| compound | symmetry | system | functional | remark | result |
|---|---|---|---|---|---|
| fcc Rh(100) with one adsorbed Rh atom per cell | - | in-plane cell area 116 Å² | r2SCAN + Boltzmann transport | this method missed its lab check | 1 − p, with p the Fuchs specularity parameter (0 for specular reflection) 0.574; one surface's contribution to (ρ − ρ0)d in a thick film 3.82 μΩ cm nm; diffuse scattering cross-section per defect, σ_diff 19.1 Å²; rise in ρd above the clean-surface value, normalised to one defect per nm² 1.27 μΩ cm nm |
| O2 adsorbed on Si-terminated hexagonal MoSi2(10-11) | - | - | rev-vdW-DF2 | this method missed its lab check on binding energies | ΔG_ads (harmonic approximation, 200 °C, 10 Pa) -1.65 eV; ΔG_ads (harmonic approximation, 300 °C, 10 Pa) -1.40 eV; ΔG_ads (harmonic approximation, 400 °C, 10 Pa) -1.16 eV |
| the reactant complex of the gas-phase reaction HfCl4 + Si(NH2)(OSiH3)3 → Hf(NHSi(OSiH3)3)Cl3 + HCl | - | singlet; second reactant: a molecular model of an amino group on oxide; surface modeled: silicon oxynitride | PBE0-D3(BJ)//ωB97X-D3(BJ) | not checked against measurements | ΔH(298 K) relative to separated reactants -117.2 kJ/mol |
| gas-phase dissociative ionization e⁻ + MnMe(CO) → Mn(CO) + CH3⁺ + 2 e⁻ | - | - | ωB97M-V//ωB97X-D3(BJ) | not checked against measurements; a structure keeps a stray imaginary mode; a ligand is only loosely held, with no true bond | thermochemical threshold Eth(0 K) 11.66 eV |
| elementary step *Al(CH₃)₂ + *MoO₂Cl₂ → *Al(CH₃)₂Cl + *MoO₂Cl on the Mo(111) surface | - | - | r2SCAN+rVV10//rev-vdW-DF2 | this method puts whole depositions too far uphill | ΔE_rxn (species adsorbed separately) -0.61 eV |
| β-phase Si₃N₄ (0001) surface functionalized with NH₂ at 6.0 groups/nm² and NH at 6.0 groups/nm² | - | etch step (*N)2(*NH)SiF + PF5(g) → (*N)2SiF2···*NH(PF4) (PF5 adding across the Si-N back bond (to *NH)), 1.50 nm² surface cell | r2SCAN+rVV10 | other bonds change too; the saddle covers only a later part of the step; charges from the smooth valence density | transition-state Bader charge summed over all atoms of the incoming gas -0.32 e |
| Pt₂Si | I4/mmm | platinum-on-silicon-site plus silicon monovacancy pair | DFT-PBEsol | not checked against measurements | binding energy for Si vacancy and Pt on Si's site (isolated defects minus complex) -0.15 eV |
| reaction Ta((CH3)3CN)(N(CH3)2)3(g) + 2/3 Si3H8(g) → TaSi2(s) + CH3C(CH2)CH3(g) + 2 CH3NCH2(g) + 2 HCN(g) + 37/6 H2(g) | - | - | optB88-vdW//rev-vdW-DF2 | this method missed its lab check, putting depositions too far uphill | ZPE-uncorrected reaction energy (electronic energies only) 6.68 eV; Gibbs free energy of reaction at 200 °C and 1 bar partial pressure of each gas -0.55 eV; Gibbs free energy of reaction at 300 °C and 1 bar partial pressure of each gas -1.81 eV; Gibbs free energy of reaction at 400 °C and 1 bar partial pressure of each gas -3.08 eV |